First-principles data

Calculations on Cu₂GaAlSe₂S₂(001) (#5) (terminated by CuGaSe₂ over CuAlS₂, from the bulk band edges) with DFT-r2SCAN yield an ionization potential of 5.29 eV.
With r2SCAN+U, we obtain for a random alloy of MgTi1.5Cr0.5O4 (P1) a mixing energy of 6.8 meV/atom, an interaction parameter of 0.127 eV per shared site, a density of 4.02 g/cm³ and a volume above Vegard's law of -0.2 %.
With r2SCAN+rVV10 with HSE06 band edges, we obtain for an antimony-site vacancy in CuScSb₂S₅ (#36) (4a site (0, 0.35, 0.78), most favorable growth conditions for the defect) (remark: further charges may be stable) a formation energy with Fermi level in mid gap of 1.63 eV.
With DFT-HSE06, we obtain for C on O's site next to Sn on Ga's site in beta-Ga2O3 (C2/m) a net spin moment (charge +1) of 0 μB and a net spin moment (charge -1) of 0 μB.
With DFT-HSE06, we obtain for chalcopyrite copper gallium sulfide(101) (terminated by Cu over S and Cu, from the bulk band edges) an electron affinity of 3.70 eV.
With r2SCAN+rVV10 with HSE06 band edges, we obtain for Er on Bi's site in Bi2WO4(TeO3)2 (C2/c) a unpaired electrons outside 4f shells (charge +1) of 1 and a unpaired electrons outside 4f shells (charge 0) of 0.00.
Calculations on gadolinium titanate (#12) with DFT-r2SCAN yield a net magnetic moment of 0.00 μB per atom.
Calculations on Na₂Mg₂NiH₆(110) (#62) (terminated by NaH over NaMg₂H₂) with DFT-r2SCAN yield a surface energy of 0.61 J/m².
With r2SCAN with HSE06 band edges, we obtain for a titanium dopant on a silicon site in tetragonal silicon disulfide (#122) a transition level above valence band (+1/0) of 0.06 eV, a transition level below conduction band (+1/0) of 4.15 eV, a transition level above valence band (0/-1) of 2.85 eV and a transition level below conduction band (0/-1) of 1.36 eV.
Calculations on S on O's site in RbMoO3(IO3) (Pna21) (site 4a at 0.22 0.39 0.68) with DFT-HSE06 (remark: further charges may be stable) yield a transition level above valence band (+4/0) of 1.96 eV and a transition level below conduction band (+4/0) of 1.79 eV.
With r2SCAN with HSE06 band edges, we obtain for a phosphorus dopant on a silicon site in β-silicon triboride (Wyckoff position 8i (0.23, 0.25, 0.56)) (remark: further charges may be stable) a zero phonon line (hole capture at charge 0) of 1.59 eV, a relaxation energy (hole capture at charge 0) of 0.42 eV, a mean phonon energy (hole capture at charge 0) of 47 meV, a lower bound on the Huang Rhys factor (hole capture at charge 0) of 8.9, a classical barrier to nonradiative capture (hole capture at charge 0) of 0.83 eV and an emission peak if radiative (hole capture at charge 0) of 1.18 eV.
Calculations on C14 MgCo₂(101̄0) (#194) (terminated by Mg₂Co over 2 Co) with DFT-r2SCAN yield a tensile surface stress averaged over directions of 1.0 N/m.
Calculations on Sn₂IF₃(100) (#63) (terminated by Sn₂IF₃ over Sn₂IF₃, from the bulk band edges) with DFT-r2SCAN yield an ionization potential of 5.48 eV.
Calculations on a sulfur-site vacancy in BaSF (#12) with DFT-HSE06 yield a transition level above valence band (+1/0) of 0.24 eV and a transition level below conduction band (+1/0) of 3.41 eV.
With DFT-HSE06, we obtain for Ca₄FeN₄(101) (#73) (terminated by half a layer of N over CaN, from the bulk band edges) an electron affinity of 1.70 eV.
Calculations on a statistically disordered mixed crystal of B₀.₉₆₄Sb₀.₀₃₆N (#194) with r2SCAN+rVV10 (remark: The cell didn't keep the structure that is given, since its atoms moved up to 1.2 Å from their sites, so its values are those of a distorted form) yield a mean lengths of the given structures bonds (B–N) of 1.45 Å and a mean lengths of the given structures bonds (Sb–N) of 2.00 Å.
With CCSD(T) embedded in RPA+, we obtain for diffusion of interstitial chlorine in indium phosphide (q=+1) (remark: not checked against measurements) a migration barrier (in all three dimensions) of 1.26 eV.
Calculations on Eu₃Al₂As₄(110) (#15) (terminated by Eu over As) with r2SCAN+rVV10 yield a work function of 2.49 eV.
Calculations on barium digermanide(100) (#62) (terminated by Ba over Ge) with DFT-r2SCAN yield an outer atoms move out from slab middle (Ba) of -0.30 Å.
Calculations on the (100) face of BaLaCuO₂(BO₃) (#100) (terminated by half a layer of O over O) with DFT-r2SCAN yield a moment within spheres of topmost atoms (Cu) of 0.47 μB.
With r2SCAN with HSE06 band edges, we obtain for the hydrogen interstitial in Föppl-structure lithium peroxide a transition level above valence band (+1/0) of 0.33 eV, a transition level below conduction band (+1/0) of 4.11 eV, a transition level above valence band (0/-1) of 1.24 eV and a transition level below conduction band (0/-1) of 3.20 eV.
Calculations on a silver-site vacancy in Ag₂In₂Se₃S (#5) with DD-RSH-CAM yield a transition level above valence band (0/-1) of 0.04 eV and a transition level below conduction band (0/-1) of 1.50 eV.
With DFT-r2SCAN, we obtain for Mn₇ZnN₂(101) (#123) (terminated by half a layer of MnZn over Mn₂N) a moment within spheres of topmost atoms (Mn) of 3.55 μB.
With r2SCAN with HSE06 band edges, we obtain for a carbon dopant on an oxygen site in Y₆TeO₁₂ (#148) (on the 18f position with (x, y, z) = (0.04, 0.18, 0.89)) a transition level above valence band (+4/+3) of 1.68 eV, a transition level below conduction band (+4/+3) of 3.07 eV, a transition level above valence band (+1/0) of 3.00 eV and a transition level below conduction band (+1/0) of 1.75 eV.